Simulation summary

[vdW-DF] Sc3HfZn4 (P4/mmm): N(E) within ~0.2 eV of EF = 0.926 states/eV per atom
[MACE-MPA-0 (machine-learned potential)] LiHTe (Pmc21, orthorhombic), (100) plane strained biaxially by +2.25%: mean atomic volume = 24 A^3/atom
[DFT-PBEsol] tungsten digermanide (I4/mmm, tetragonal), (110) plane strained biaxially by -1.2%: N(E) within ~0.2 eV of EF = 0.255 states/eV per atom, average electron speed at the Fermi level = 4.607 10⁵ m/s, energy relative to the unstrained structure = 6.743 meV atom⁻¹, average in-plane normal stress (+ tensile, − compressive) = -6.199 GPa
[PBEsol+DMFT] Fe3CoPtNi7 (Pmmm), -1% biaxial strain in the (001) plane: largest screened d-shell local moment in the paramagnetic phase = 2.539 μ_B, maximum equal-time d-shell moment = 2.756 μ_B
[MS0] SrPtBr6 (R-3, rhombohedral) (remark: doubtful): mh* (harmonic average over directions) = 2.028 m_e
[vdW-DF3-opt2] PbHg3SSe3 (P3m1, trigonal) (remark: doubtful: the gap is so narrow that the bands may be crossed or inverted): theoretical bandgap = 0.1 eV
[hybrid DFT (HSE06)] ZnHfN2 (P3m1, trigonal): elastic stiffness constant C33 = 386.6 GPa, elastic stiffness constant C44 = 59.50 GPa, Voigt-Reuss-Hill Poisson ratio ν_VRH = 0.293, polycrystalline P-wave velocity = 5.921 km/s, polycrystalline shear wave velocity = 3.205 km/s, Debye temperature from elastic wave velocities = 463.8 K
[sX-LDA] BaCu2TiS4 (I222, orthorhombic), pressure: 4.5 GPa: theoretical bandgap = 1.5 eV
[DFT (r2SCAN)] MoWC2 (P-6m2, hexagonal), keeping the NbMoC2 lattice: N(E) within ~0.2 eV of EF = 0.189 states/eV per atom, average electron speed at the Fermi level = 4.903 10⁵ m/s, G_VRH = 242.2 GPa, modulus of elasticity (Hill average) = 574.8 GPa, elastic stiffness constant C11 = 575.4 GPa, elastic stiffness constant C12 = 160.4 GPa
[DFT (r2SCAN)] SrAuAs (P-6m2, hexagonal): mean atomic volume = 25 A^3/atom
[MACE-MPA-0 (machine-learned potential)] Cs4TiVF10 (C2/m): G_VRH = 7.58 GPa, modulus of elasticity (Hill average) = 20.77 GPa, Voigt-Reuss-Hill Poisson ratio ν_VRH = 0.369, polycrystalline P-wave velocity = 3.067 km/s, polycrystalline shear wave velocity = 1.397 km/s, Debye temperature from elastic wave velocities = 167.6 K
[SevenNet-l3i5 (machine-learned potential)] Ti2FeIr2PdZnGa (I212121), +2.4% uniaxial strain along [100], other dimensions held (remark: doubtful: it relaxed to a cell whose proportions differ from the given one's by over 8%): energy relative to the unstrained structure = 5.381 meV atom⁻¹, uniaxial stress (+ tensile, − compressive) = 4.838 GPa
[DFT-PBEsol] Si3Ge5 (R3m, rhombohedral): mean atomic volume = 22 A^3/atom
[DFT (r2SCAN)] WMoP2As2 (Cm, monoclinic), (010) plane strained biaxially by +0.75%: first-shell As bond distance (max.) = 2.644 Å, lattice strain perpendicular to the (010) planes = -0.471 %
[PBEsol+DMFT] MgNi2Ga (Fm-3m, cubic), keeping the MgPd2Ga lattice: largest screened d-shell local moment in the paramagnetic phase = 0.121 μ_B, maximum equal-time d-shell moment = 0.952 μ_B, quasi-particle mass in units of the bare band mass = 1.483
[PBEsol+D3(BJ)] nitrogen (C2/m, monoclinic), pressure: 2 GPa: effective mass of electrons = 1.73 m_e